Calculated properties

| Crystal | Space group | Theory | Debye temperature from elastic wave velocities [K] | experimental value |
|---|---|---|---|---|
| InAl2P3 | I-4m2 | DFT (PBEsol) | 415.0 | - |
| Sc4Sb3S | Cmmm | DFT (PBEsol) | 338.2 | - |
| hcp potassium | - | DFT (PBEsol) | 99.85 | K (phase not stated): Debye temperature = 100 K (100 to 300 K, calorimetric, chosen to fit specific heat at 100-300 K) |
| Ba2AgP | R-3m | r2SCAN meta-GGA | 166.9 | - |
| lanthanum scandate | P-6m2 | DFT (PBEsol) | 377.2 | - |
| Y<sub>2</sub>TlCsSe<sub>4</sub> | P-6m2 | DFT (PBEsol) | 213.9 | - |
| MgCd4Se2Te3 | R3m | DFT (PBEsol) | 170.5 | - |
| CdHgBe4S6 | P3m1 | DFT (PBEsol) | 367.4 | - |
| Rb<sub>2</sub>K<sub>2</sub>NaF<sub>5</sub> | C2/m | DFT (PBEsol) | 280.1 | - |
| Sn<sub>3</sub>AlLu<sub>2</sub>O<sub>6</sub> | C2/m | DFT (PBEsol) | 352.2 | - |
| Mg4ZnO5 | R-3m | DFT (PBEsol) | 778.9 | - |
| silver hexathiohypodiphosphate | Imm2 | DFT (PBEsol) | 235.2 | - |